Simulation summary

| formula | symmetry | method | result |
|---|---|---|---|
| AgCd2AlS4 | I-42m | DFT (r2SCAN) | single-crystal elastic constant C11 81.4 GPa; single-crystal elastic constant C12 56.9 GPa; single-crystal elastic constant C13 57.0 GPa; single-crystal elastic constant C33 74.9 GPa; single-crystal elastic constant C44 26.5 GPa; single-crystal elastic constant C66 27.9 GPa |
| tetragonal NiZn | - | DFT (r2SCAN) | single-crystal elastic constant C11 258 GPa; single-crystal elastic constant C12 100 GPa; single-crystal elastic constant C13 157 GPa; single-crystal elastic constant C33 197 GPa; single-crystal elastic constant C44 123 GPa; single-crystal elastic constant C66 80.0 GPa |
| C12H20CuN12Na2O18 | P-1 | r²SCAN+rVV10 | single-crystal elastic constant C11 29.1 GPa; single-crystal elastic constant C12 19.5 GPa; single-crystal elastic constant C13 21.5 GPa; single-crystal elastic constant C22 90.2 GPa; single-crystal elastic constant C23 42.2 GPa; single-crystal elastic constant C33 64.7 GPa |
| TmWO4Cl | P-1 | DFT (r2SCAN) | single-crystal elastic constant C24 -3.7 GPa; single-crystal elastic constant C25 3.9 GPa; single-crystal elastic constant C26 -15.7 GPa; single-crystal elastic constant C34 -3.8 GPa; single-crystal elastic constant C35 5.8 GPa; single-crystal elastic constant C36 14.5 GPa |
| VMnIr6 | P-6m2 | DFT (r2SCAN) | single-crystal elastic constant C11 572 GPa; single-crystal elastic constant C12 190 GPa; single-crystal elastic constant C13 179 GPa; single-crystal elastic constant C33 601 GPa; single-crystal elastic constant C44 124 GPa |
| MnRh4Zn5 | C2/m | DFT (r2SCAN) | single-crystal elastic constant C11 234 GPa; single-crystal elastic constant C12 142 GPa; single-crystal elastic constant C13 126 GPa; single-crystal elastic constant C22 293 GPa; single-crystal elastic constant C23 81.2 GPa; single-crystal elastic constant C33 310 GPa |
| Sr2Pd2Sn3 | C2/m | DFT (r2SCAN) | single-crystal elastic constant C44 40.2 GPa; single-crystal elastic constant C55 20.5 GPa; single-crystal elastic constant C66 21.1 GPa; single-crystal elastic constant C15 6.2 GPa; single-crystal elastic constant C25 -0.4 GPa; single-crystal elastic constant C35 9.0 GPa |
| CaBi2B4O10 | P-1 | DFT (r2SCAN) | single-crystal elastic constant C44 21.1 GPa; single-crystal elastic constant C55 46.6 GPa; single-crystal elastic constant C66 30.5 GPa; single-crystal elastic constant C14 12.0 GPa; single-crystal elastic constant C15 0.7 GPa; single-crystal elastic constant C16 7.4 GPa |